FrCs₃Cl₄ (francium cesium chloride) (#65); N12; electron effective mass m* 0.42 mₑ
GeBi₄STe₆ (#164); r2SCAN+rVV10; electron effective mass m* 0.26 mₑ
SnPt2S2Se4 (C2); r2SCAN+rVV10 (remark: doubtful); electron effective mass m* 0.70 mₑ
CoSnCl5F (P1); DFT-r2SCAN; electron effective mass m* 2.66 mₑ
BeZnS₂ (beryllium zinc sulfide) (#26); DFT-r2SCAN (remark: doubtful); electron effective mass m* 0.39 mₑ
Cd₆TeSe₅ (#8); DFT-PBEsol (remark: doubtful: the gap is so narrow that the bands may be inverted); electron effective mass m* 0.04 mₑ
Sr2CaSbCl3 (P4/mmm); PBEsol+D3; electron effective mass m* 0.40 mₑ
MgZnSe2 (Pmma); HLE17; electron effective mass m* 0.17 mₑ
La2Hf2O7 (C2/m); DFT-HSE06; electron effective mass m* 0.50 mₑ
NaTlCdS₂ (sodium thallium cadmium sulfide) (#12); DFT-PBEsol; electron effective mass m* 0.23 mₑ
ordered SiS₀.₅Te₁.₅ (#8); SCAN+rVV10; electron effective mass m* 0.52 mₑ
CsLiO (cesium lithium oxide) (#129); TPSS (remark: doubtful: it relaxed to a cell whose proportions differ from the given one's by over 8%); electron effective mass m* 0.53 mₑ
Ca₂Bi₂O₇ (calcium bismuth oxide) (#12); DFT (LDA); electron effective mass m* 0.37 mₑ
NaMgAsO₄ (#82); TASK; electron effective mass m* 0.63 mₑ
RbCN (#59); DFT-HSE06 (remark: doubtful); electron effective mass m* 1.15 mₑ
Hg3PbSe4 (P-43m); r2SCAN+rVV10+SOC; electron effective mass m* 0.38 mₑ